formula	symmetry	functional	G [GPa]	E [GPa]
Tb5YN4	P-3m1	PBEsol	48	125
Ba3O5S2Sn2	P4/mmm	r2SCAN+rVV10	53	133
Mo4C3 (molybdenum carbide)	C2/m	LDA	195	494
BeGaAlO4 (beryllium gallium aluminum oxide)	Pnma	r²SCAN	134	335
SrSe3 (strontium selenide)	P-4	r2SCAN+rVV10	24	60
Ta2Nb2C3S2	P-3m1	r2SCAN+rVV10	72	179
AsBr2Hf4N4	R-3m	r2SCAN+rVV10	32	84
BGaP2	P-4m2	r²SCAN	91	217